Calculated properties

With r²SCAN+rVV10, we obtain for AlNaI4 (I-4, tetragonal) a crystal density of 3.55 g/cc, an energy relative to the most stable decomposition products of 41 meV per atom and an E_coh per atom of 2.76 eV per atom.
With r²SCAN+rVV10, we obtain for CuCsF4 (I4/mcm, tetragonal) a V/N of 18.6 Å^3/atom.
With r²SCAN, we obtain for Cu2SrLiP2 (P-3m1, trigonal) a V/N of 16.5 Å^3/atom.
With r²SCAN, we obtain for SnCaI4 (Pmm2, orthorhombic) a m_e* of 0.26 mₑ.
Calculations on Li4TeO5 (P-1, triclinic) with HSE06 yield a calculated energy band gap of 5.06 eV.
Calculations on PbI2 (C2/m, monoclinic) with r²SCAN+rVV10 yield a crystal density of 6.44 g/cc, an energy relative to the most stable decomposition products of 10 meV per atom and an E_coh per atom of 2.73 eV per atom. When PbI2 (P-3m1) is measured, the density is 6.16 g/cm³ (specific gravity) and the cohesive energy is 2.02 eV per atom (heats of formation).
With Boltzmann equation in r²SCAN, we obtain for Tm2LiPS2 (P-3m1, trigonal) (temperature: 300) a mean phonon Γ/ω (r2SCAN, 300 K) of 8.6 %.
With Boltzmann equation in PET-MAD, on a structure that the potential relaxed and DFT didn't, we obtain for NaCuO2 (C2/m) (temperature: 300) a coherence fraction κ_C/κ_L at 300 K (MLIP, BTE) of 2 %, a τ_4ph⁻¹/τ_tot⁻¹ for heat-carrying phonons at T = 300 K (machine-learned potential, Boltzmann equation) of 14 % and a phonon mean free path at which the normalized cumulative κ_L reaches 0.5 (BTE with an MLFF, T = 300 K) of 25.8 nm.